formula, symmetry, system, functional, remark, result, measured
Mn6SSe2Te3, Pm, on the lattice of Mg6SSe2Te3, PBEsol, -, magnetic moment 2.48 μB/atom, -
CaCuC2, Amm2, -, MACE-MPA-0 (machine-learned potential), -, lowest q = 0 optical phonon frequency ν_opt (minus sign if imaginary) 173.9 cm⁻¹, -
R-Nb2O5, C2/m, +1% uniaxial strain along [010], PBEsol, -, lowest q = 0 optical phonon frequency ν_opt (minus sign if imaginary) 119.8 cm⁻¹; average electronic part of the relative permittivity 5.263; directionally averaged long-wavelength refractive index 2.294, "unstrained Nb2O5 (B, C2/c): refractive index = 2.64 (at 632.8 nm)"
ordered Sn0.4Si0.1Ge0.5, Cm, -, LDA, -, cell volume per atom 25.7 Å³/atom, -
HfTi5C3, P31m, -, GFN1-xTB (tight binding), -, K_0 181 GPa, -
Ti2PtIn, P4/mmm, -, r2SCAN, doubtful: it includes the strain energy of another functional's geometry, formation energy per atom -0.57 eV/atom, -
In6N5As, P31m, -, PET-OMat-S (machine-learned potential), without LO-TO splitting, highest-frequency Γ mode without LO–TO splitting 533 cm⁻¹, -
SrScIr4, F-43m, -, PET-OMat-S (machine-learned potential), -, aggregate compressional wave velocity V_P 4.155 km s⁻¹; polycrystalline transverse sound velocity 1.838 km s⁻¹; Debye temperature (elastic) 235.1 K, -
ScCo3B, Pm-3m, -, rSCAN, -, calculated bandgap energy 0.00 eV, -
Cd2Zn2S3Se, Cmm2, +2.4% uniaxial strain along [010], BEEF-vdW, -, calculated direct band gap 1.090 eV, -
TiSi2Se6, P-31m, -, PBEsol, -, formation energy per atom -0.46 eV/atom, -
Sc2GeS, R-3m, on the lattice of Sc2SiS, r2SCAN, -, ⟨d_NN⟩ 2.682 Å; mean distance between the germanium site and the 6 closest atoms 2.682 Å, -
BeZnO2, I-42d, +0.5% biaxial strain in the (100) plane, PBEsol, -, elastic strain energy 0.181 meV per atom; average in-plane stress (σ_xx + σ_yy)/2 (tensile > 0) 1.093 GPa, -
BaAs, P-62m, -, PBEsol, -, calculated bandgap energy 0.28 eV, -
Y2NBi, P4/nmm, -2% biaxial strain in the (110) plane, r2SCAN, -, lowest q = 0 optical phonon frequency ν_opt (minus sign if imaginary) 50.86 cm⁻¹, -
Hf2WSe4Te2, P3m1, -, HSE06, doubtful: it includes the strain energy of another functional's geometry, formation energy per atom -0.88 eV/atom, -
ordered Sn0.5Si0.5O2, Cmmm, -1.5% biaxial strain in the (001) plane, r2SCAN, -, cell volume per atom 9.7 Å³/atom, -
NaGeAs, P6_3mc, -, PBEsol, -, G_Hill 23.51 GPa; VRH Young's modulus 58.18 GPa; elastic stiffness constant C11 91.19 GPa; elastic stiffness constant C12 20.76 GPa; elastic stiffness constant C13 17.80 GPa, -
Ba4SbICl4, Cm, "+1.5% uniaxial strain along [010], other dimensions held", r2SCAN, -, lowest q = 0 optical phonon frequency ν_opt (minus sign if imaginary) 37.41 cm⁻¹; average electronic part of the relative permittivity 3.824; directionally averaged long-wavelength refractive index 1.955, -
YInF4, C2/c, -, PET-MAD-S 1.6 (machine-learned potential), -, cell volume per atom 18.5 Å³/atom, -
RbAgInF6, C2, -, LDA, -, formation energy per atom -2.31 eV/atom, -
ScPtCoIn, F-43m, -, HSE06, -, K_0 128 GPa, -
In3Al2As5, R3m, -, MACE-MPA-0 (machine-learned potential), -, lowest q = 0 optical phonon frequency ν_opt (minus sign if imaginary) 32.22 cm⁻¹, -
HfPt2O6, P-31m, -, PBEsol, without LO-TO splitting, highest-frequency Γ mode without LO–TO splitting 741 cm⁻¹, -
As2Se3, C2/m, -1.5% uniaxial strain along [100], HISS, -, calculated direct band gap 1.327 eV, "unstrained As2Se3 (phase not stated): smallest direct gap = 2.0 eV (single crystal, 300 K, optical absorption)"
Sc3Pd2Zn3, P-62m, -, PBEsol, without LO-TO splitting, highest-frequency Γ mode without LO–TO splitting 260 cm⁻¹, -
Au2CuSn, R3m, "-1.5% biaxial strain in the (10-10) plane, other dimensions held", PBEsol, -, lowest q = 0 optical phonon frequency ν_opt (minus sign if imaginary) 87.63 cm⁻¹, -
SrMgAg5, I-4m2, +0.75% uniaxial strain along [001], r2SCAN, without LO-TO splitting, highest-frequency Γ mode without LO–TO splitting 249 cm⁻¹, -
thortveitite-type In2Ge2O7, -, -, MACE-MPA-0 (machine-learned potential), doubtful: the result may have an error that comes from the set-up or the analysis, lowest q = 0 optical phonon frequency ν_opt (minus sign if imaginary) -34.38 cm⁻¹, -
CdVO3, Cmcm, -, r2SCAN, -, effective mass of electrons 0.88 m0, -
Y2ZnAl, Amm2, -, LDA, doubtful: it includes the strain energy of another functional's geometry, relative energy E_rel (reference: Fm-3m structure) 48.93 meV per atom, -
Ag2SnPbBr6, Cm, +2% biaxial strain in the (001) plane, LDA, -, elastic strain energy 2.195 meV per atom; average in-plane stress (σ_xx + σ_yy)/2 (tensile > 0) 0.523 GPa, -